At the HSE06 level, SnCaS<sub>2</sub> [P4/nmm, no. 129] shows a computed minimum vertical gap between the valence and conduction bands of 0.78 eV.
At the r2SCAN level, cubic Laves phase Al<sub>2</sub>Y shows a V/N of 20 Å3/atom.
At the r2SCAN level, ZrPtSn [F-43m] shows a G of 70 GPa and an E-modulus of 182 GPa.
According to the learned potential PET-OMATPES, at its own relaxed structure and not DFT's, U<sub>2</sub>KO<sub>6</sub> [P4/mmm, no. 123] has a volume after relaxation with a machine learning potential of 16.64 Å3/atom, a formation energy from a machine learning potential at its own optimized geometries of -3.250 eV/atom and a formation energy with respect to competing phases, with relaxations and energies from the same ML interatomic potential of 30 meV atom⁻¹.
According to PBEsol against the same mixture, Pa2Ru2Sn [P4/mbm] (compare: mixture) has a PBEsol decomposition energy ΔE<sub>decomp</sub> (compound minus competing-phase mixture) of -33 meV atom⁻¹.
According to r2SCAN, Cr<sub>4</sub>K<sub>3</sub>S<sub>8</sub> [R-3m, no. 166] has a largest local moment of 3.01 μ_B, a net magnetization of 0.41 T, a magnitude of the spin polarization at the Fermi level of 100 % and a ferromagnetic stabilization energy relative to the lowest competing magnetic order of 37 meV per magnetic atom.
At the r2SCAN level, Ag2FeO3 [Cmc21] shows a largest local moment of 2.92 μ_B, a net magnetization of 0.00 T and a ferromagnetic stabilization energy relative to the lowest competing magnetic order of -173 meV per magnetic atom.
According to r2SCAN, InLuCs<sub>2</sub>F<sub>6</sub> [Fm-3m, no. 225] has a net magnetic moment μ of 0.0 μB per atom.
According to PBE, NbNiSe<sub>2</sub> [P6<sub>3</sub>/mmc, no. 194] has a largest local moment of 0.59 μ_B, a net magnetization of 0.15 T, a magnitude of the spin polarization at the Fermi level of 32 % and a ferromagnetic stabilization energy relative to the lowest competing magnetic order of 6 meV per magnetic atom.
At the r2SCAN level, MoHfC<sub>2</sub> [Pnma, no. 62] shows a crystallographic density D<sub>x</sub> of 10.76 g/cm³, a ΔE vs. competing phases of 142 meV atom⁻¹, an E<sub>coh</sub> of 7.29 eV/atom and a density of states at the Fermi level of 0.24 per eV per atom.
At the PBE level, AlOs<sub>5</sub>Zr<sub>4</sub> [P4/mmm, no. 123] shows a computed band-gap energy of 0.0 eV.
At the r2SCAN+rVV10 level, Bi<sub>4</sub>Y<sub>3</sub>O<sub>8</sub>Cl<sub>5</sub> [P4mm, no. 99] shows a minimum directional electron effective mass of 0.32 m0, an electron density-of-states effective mass of 0.68 m0, a splitting between the lowest and next conduction bands at the conduction band minimum of 1.15 eV, a minimum CB to CB+1 separation ΔE<sub>min</sub> around the CBM of 1.14 eV, an effective hole mass m<sub>h</sub>* along the direction of smallest mass of 0.82 m0 and a m*<sub>DOS</sub>,h of 2.33 m0.
At the r2SCAN+rVV10 level, FeNaS<sub>2</sub> [R-3m, no. 166] shows a largest local moment of 3.78 μ_B, a net magnetization of 0.00 T and a ferromagnetic stabilization energy relative to the lowest competing magnetic order of -96 meV per magnetic atom.
At the PBE level, Tl3GaF6 [P-31c] shows a formation enthalpy of -2.2 eV/atom.
According to r2SCAN+U, Sr2MnCrO6 [Cmc21] has a crystallographic density D<sub>x</sub> of 5.33 g/cm³ and a ΔE vs. competing phases of 21 meV atom⁻¹.
At the DD-r2SCANH level, TiS3 [P21/m] shows an offset of the lowest direct gap above the band gap computed with DD-r²SCANH of 0.02 eV.
At the r2SCAN level, Cd<sub>3</sub>Ba<sub>4</sub>O<sub>4</sub>S<sub>3</sub> [P6<sub>3</sub>mc, no. 186] shows a V/N of 24 Å3/atom.
According to HSE06, CuAu-type InCuS<sub>2</sub> has a computed band-gap energy of 1.2 eV. Measurements on InCuS2 (chalcopyrite, I-42d) find a band gap of 1.53 eV.
According to r2SCAN, TaLaBa<sub>2</sub>O<sub>6</sub> [I4/m, no. 87] has a formation enthalpy of -3.4 eV/atom.
According to HSE06, Rb2CeCl6 [P-3m1] has a computed band-gap energy of 3.1 eV.
At the r2SCAN level, Al<sub>2</sub>NiFe [P4/mmm, no. 123] shows a largest local moment of 1.19 μ_B, a net magnetization of 0.00 T, a magnitude of the spin polarization at the Fermi level of 0.0 % and a ferromagnetic stabilization energy relative to the lowest competing magnetic order of -1 meV per magnetic atom.
At the r2SCAN+U level, ZrMnF<sub>6</sub> [P6<sub>3</sub>/mmc, no. 194] shows a V/N of 17 Å3/atom.
According to PBE, Ti3Ta2Al15 [Fmmm] has a V/N of 16 Å3/atom.
At the HSE06 level, PdRb<sub>3</sub>F<sub>5</sub> [P4/mbm, no. 127] shows a computed band-gap energy of 4.7 eV.